DFT results

When the aqueous half-reaction [TeO(OH)5]⁻ + 2 H⁺ + 2 e⁻ ⇌ [TeO2(OH)]⁻ + 3 H2O is calculated with r2SCAN-D4/SMD//B3LYP-D4 with no outer waters (remark: the same calculation in ωB97M-V/SMD missed its lab check; the method's mean absolute error on like measurements is 0.26 V), the standard potential E° vs. SHE is 0.88 V. When the aqueous half-reaction [VO3Cl]²⁻ + H2O + H⁺ + e⁻ ⇌ [VOCl(OH)3]²⁻ is calculated with r2SCAN-D4/SMD//B3LYP-D4 with no outer waters (remark: the same calculation in ωB97M-V/SMD missed its lab check; the method's mean absolute error on like measurements is 0.26 V), the standard potential E° vs. SHE is -0.05 V. We ran r2SCAN-D4/SMD//B3LYP-D4 with 12 explicit outer waters on the aqueous half-reaction [Cu(C2H3O2)(H2O)5]⁺ + e⁻ ⇌ [Cu(C2H3O2)(H2O)] + 4 H2O (ligand, in any protonation state: acetate) (remark: the method's mean absolute error on like measurements is 0.30 V) and found that its standard potential E° vs. SHE is 0.05 V. We ran PBE0-D3(BJ)/SMD//B3LYP-D4 with no outer waters and a literature proton hydration energy on the aqueous half-reaction [Ru(C5H7O2)(H2O)4]²⁺ + e⁻ ⇌ [Ru(C5H7O2)(H2O)4]⁺ (ligand, in any protonation state: acetylacetonate) (remark: the same calculation in ωB97M-V/SMD missed its lab check; the method's mean absolute error on like measurements is 0.38 V; a structure keeps a stray imaginary mode) and found that its standard potential E° vs. SHE is 0.19 V. When the aqueous half-reaction [Ru(C2H4NO2)(H2O)4]²⁺ + e⁻ ⇌ [Ru(C2H4NO2)(H2O)4]⁺ (ligand, in any protonation state: glycinate) is calculated with ωB97M-V/C-PCM//B3LYP-D4 with no outer waters and a literature proton hydration energy (remark: the same calculation in ωB97M-V/SMD missed its lab check), the standard potential E° vs. SHE is 0.89 V. When the aqueous half-reaction [VF4(H2O)2]⁻ + e⁻ ⇌ [VF4(H2O)2]²⁻ is calculated with r2SCAN-D4/SMD//B3LYP-D4 with no outer waters and a literature proton hydration energy (remark: the same calculation in ωB97M-V/SMD missed its lab check; the method's mean absolute error on like measurements is 0.26 V), the standard potential E° vs. SHE is -2.19 V. When the aqueous half-reaction [WO2(OH)2(H2O)2] + e⁻ ⇌ [WO(OH)4(H2O)]⁻ is calculated with PBE0-D3(BJ)/SMD//B3LYP-D4 with no outer waters and a literature proton hydration energy (remark: the same calculation in ωB97M-V/SMD missed its lab check; the method's mean absolute error on like measurements is 0.38 V), the standard potential E° vs. SHE is -0.86 V. When the single-electron reduction of the [FeF2(H2O)4]⁺ cation to its neutral form in water is calculated with ωB97M-V/C-PCM//B3LYP-D4 with no outer waters and a literature proton hydration energy (remark: the same calculation in ωB97M-V/SMD missed its lab check), the standard potential E° vs. SHE is 1.00 V.